DFT results

KNiPO₄ (Pna2₁); r2SCAN+U; elastic constant C44: 41.8 GPa; elastic constant C55: 25.2 GPa; elastic constant C66: 31.9 GPa
intermetallic La₂ScPd₃Al₄ (P4̄m2); r2SCAN meta-GGA; EFG V_zz (La): 9.59 ×10²¹ V/m²; lanthanum electric field gradient (EFG) asymmetry parameter: 0.91; magnitude of e²qQ/h at the La site: 47.8 MHz; position of the highest-frequency peak in the lanthanum NQR spectrum: 9.32 MHz; EFG V_zz (Sc): -0.80 ×10²¹ V/m²; scandium electric field gradient (EFG) asymmetry parameter: 0.00
strontium tin nitride (Sr₂SnN₂) (Cmce); r2SCAN meta-GGA; λ_dip (reflectance): 750 nm; dip reflectance: 19 %
intermetallic NiIr₂Zn₃ (Cmmm); r2SCAN meta-GGA; elastic constant C11: 349 GPa; elastic constant C12: 101 GPa; elastic constant C13: 186 GPa; elastic constant C22: 338 GPa; elastic constant C23: 170 GPa; elastic constant C33: 266 GPa